hybrid DFT (HSE06) predicts that NaRhS2 (space group P-3m1) (+2% uniaxial strain along [11-20], other dimensions held) has a calculated minimum vertical band gap of 2.236 eV.
PET-OMat-S (machine-learned potential) gives InGaAl₂N₄ (space group I4̄2m, tetragonal) ((001) biaxial strain, ε = +2.4%) a mean atomic volume of 12.4 Å³ per atom.